α-cristobalite SiO2(101) with 4.9 single silanols per nm², C atom (in C3H7AlO; bonded to H, O and 2 C) of the adsorbed product of the step O-AlMe(OiPr)* + H → O-Al(OiPr)* + CH4 (earlier: AlMe2(OiPr) monomer binds at O-H and loses Me as CH4), coverage 0.61 per nm² | r²SCAN ΔSCF on r²SCAN+rVV10 geometries (remark: its lab check passed, but had no case like this; the product may have lower forms) | core-level C 1s binding energy (from the vacuum level of the adsorbate-free surface, calibrated to one measured line) 291.75 eV